Calculated properties

| compound | symmetry | system | measured | method | remark | result |
|---|---|---|---|---|---|---|
| O4 S1 Sr1 | I4_1/amd | lattice fixed to that of CaSO4 | - | PBEsol+D3 | - | calculated E_gap 6.5 eV |
| Ca3 Si5 | P-62m | - | - | r²SCAN | - | intrinsic resistivity at 300 K 72 uOhm cm |
| Al2 Ba1 O4 | Ama2 | - | Al2 Ba1 O4 (P63): refractive index = 1.683 (at 589 nm) | HSE06+BSE | - | n_BSE(589 nm) 1.750 |
| As1 Au1 K1 Rb1 | P2_1/m | - | - | MACE-MPA-0 (machine-learned potential) | - | G_Hill 7.10 GPa; VRH-averaged elastic modulus E 18.90 GPa; Hill-averaged Poisson ratio 0.331; longitudinal acoustic velocity (polycrystalline average) 2.352 km s⁻¹; aggregate shear-wave velocity V_S 1.181 km s⁻¹; θ_D from the mean sound velocity 123.8 K |
| AlGa2P2Sb | Cm | +2% biaxial strain in the (100) plane | - | PET-OMAD-S (machine-learned potential) | - | strain energy 8.024 meV/atom; average in-plane normal stress (+ tensile, − compressive) 2.739 GPa |
| Al2 Ga1 N6 Sc3 | P3m1 | - | - | PET-MAD-S 1.6+D3(BJ) (machine-learned potential) | without LO-TO splitting | ω_max(Γ) 809 cm⁻¹ |
| Bi1 Cd1 Li2 Mg1 Sb1 | Pmm2 | sheared by +1.8% between the [001] and [100] axes | - | r²SCANh | - | calculated E_gap 1.2 eV |
| Al1 C2 Ru1 Ti4 | P-6m2 | - | - | HSE06 | - | density of states within about 0.2 eV of the Fermi energy 0.466 states/eV per atom |
| Ga4 Mg1 Sr1 | P-6m2 | - | - | PET-OMAD-S (machine-learned potential) | - | E_form -0.3 eV atom⁻¹ |
| ordered BaGa0.5Al0.5 | R3m | - | - | r²SCAN | - | E_form -0.4 eV atom⁻¹ |
| Mo1 Rh2 | Cmcm | - | - | MACE-MPA-0 (machine-learned potential) | - | bulk elastic modulus 286 GPa |
| ordered InP0.2As0.8 | Imm2 | - | - | r²SCAN | - | atomic volume 28 Å3/atom |
| Ge1 V1 W1 | I4mm | - | - | PBEsol | - | density of states within about 0.2 eV of the Fermi energy 0.955 states/eV per atom; average Fermi velocity 3.219 10⁵ m/s; G_Hill 89.48 GPa; VRH-averaged elastic modulus E 236.8 GPa; c11 324.5 GPa; c12 166.6 GPa |
| Be1 S2 Te1 Zn2 | P3m1 | - | - | PBEsol on HSE06 bands+SOC | - | directionally averaged electron mobility at 300 K 362.9 cm²/Vs; basal-plane electron mobility at 300 K 345.4 cm²/Vs; μ_e,∥c (300 K) 397.8 cm²/Vs; 300 K hole mobility μ_p, avg. over crystal directions 121.9 cm²/Vs; basal-plane μ_p at 300 K 180.2 cm²/Vs; mobility of holes in the c direction at 300 K 5.460 cm²/Vs |
| Ti5Cu | Cmmm | - | - | PBEsol | - | E_form 0.0 eV atom⁻¹ |
| Bi1 In1 Se1 | P2_1/m | - | - | HSE06+D3(BJ) | - | average electron effective mass 0.12 m₀ |
| Ga4NP2As | Amm2 | - | - | HSE06 | doubtful: it includes the strain energy of another functional's geometry | E_form -0.3 eV atom⁻¹ |
| Al1 Nb2 Ru3 | P4/mmm | - | - | r²SCAN | - | density ρ 9.543 g/cc; mean nearest-neighbour (NN) spacing 2.676 angstrom; lattice constant a 3.111 angstrom; c 9.279 angstrom; average Al-site bond length (8 nearest neighbors) 2.653 angstrom |
| Cd2 Pb4 Se5 Te1 | P-3m1 | - | - | PBEsol | - | E_form -0.5 eV atom⁻¹ |
| Ag1 Cu2 Mg3 | P4/mmm | - | - | PET-OMAD-S (machine-learned potential) | - | G_Hill 32.23 GPa; VRH-averaged elastic modulus E 83.75 GPa; c11 88.64 GPa; c12 58.20 GPa; c13 62.06 GPa; c33 83.72 GPa |
| Hg3 Se1 Te3 Zn1 | R3m | - | - | SCAN+rVV10 | doubtful: it includes the strain energy of another functional's geometry | E_form -0.2 eV atom⁻¹ |
| In1 S1 Sb1 Sn1 | R3m | - | - | HSE06 | doubtful: it includes the strain energy of another functional's geometry | E_form -0.2 eV atom⁻¹ |
| N3 Rb1 | R-3m | lattice fixed to that of KN3 | - | G0W0+BSE | - | ground-state direct-exciton binding energy 3.672 eV; first bright exciton energy E_X 6.317 eV; n_BSE(589 nm) 1.576 |
| As2 O1 S1 | P-1 | - | - | OFR2 | doubtful: it includes the strain energy of another functional's geometry | alloy formation enthalpy from the C2/m parent compounds AsS and AsO 21.18 meV/atom |